HSE06 on r2SCAN geometries predicts that an O atom (bonded to 3 Ga at 1.87 to 2.05 Å) in amorphous InGaZnO4 (defect-free, quenched sample 3) (remark: such values missed their lab check; a learned potential made the glass) has a ¹⁷O quadrupolar coupling constant C_Q of 4.90 MHz.